Computed values

formula, symmetry, case, method, remark, result
NbMo2, I4/mmm, -, DFT-LDA, -, density of states within about 0.2 eV of the Fermi energy 0.487 states/eV per atom; ⟨vF⟩ 7.613 10⁵ m/s
VPd2Ag(110), No. 123, t_film = 3.9 Å, HSE06 hybrid DFT, -, density of states within about 0.2 eV of the Fermi energy 0.508 states/eV per atom; spin polarisation of the electronic states near the Fermi level 14.99 %; largest on-site spin moment 2.403 μ_B
NbPt3, -, "(100) thin film, ~9 Å thick", HSE03, -, density of states within about 0.2 eV of the Fermi energy 0.509 states/eV per atom
Ta3TiC4, -, "(11-20) thin film, t_film ≈ 8 Å, surface ∥ parent {110}_cubic, outermost Ta → Nb", r2SCAN meta-GGA, -, density of states within about 0.2 eV of the Fermi energy 0.328 states/eV per atom
NbAu4Ag(110), No. 123, t_film = 4.1 Å, DFT (PBEsol), doubtful, density of states within about 0.2 eV of the Fermi energy 0.492 states/eV per atom
ScAgSn, No. 187, -, DFT (PBEsol), -, density of states within about 0.2 eV of the Fermi energy 0.562 states/eV per atom; ⟨vF⟩ 4.680 10⁵ m/s
LiSnS2(10-10), No. 166, t_film = 5.4 Å, HSE06 hybrid DFT, -, density of states within about 0.2 eV of the Fermi energy 0.091 states/eV per atom
ZrNi2Sn, Fm-3m, -, DFT-LDA, -, density of states within about 0.2 eV of the Fermi energy 0.582 states/eV per atom; ⟨vF⟩ 3.705 10⁵ m/s
Sc5SnBi4(110), No. 87, t_film = 6.6 Å, BEEF-vdW, -, density of states within about 0.2 eV of the Fermi energy 0.617 states/eV per atom
Au2Sn(101), No. 139, t_film = 10.2 Å, DFT-LDA, -, density of states within about 0.2 eV of the Fermi energy 0.360 states/eV per atom
V5Pd7(100), No. 12, t_film = 12.2 Å, TM, -, density of states within about 0.2 eV of the Fermi energy 1.139 states/eV per atom
PtPd3(11-20), No. 187, t_film = 5.5 Å, r2SCAN+D3(BJ)+SOC, -, density of states within about 0.2 eV of the Fermi energy 1.693 states/eV per atom